Simulation summary

Calculations on TaVPd2 (P4mm) with r2SCAN meta-GGA yield an a of 3.194 Å, a cell parameter along the c axis of 5.988 Å, a density of 12.09 g/cm^3 and an average distance from each atom to its closest neighbor of 2.634 Å.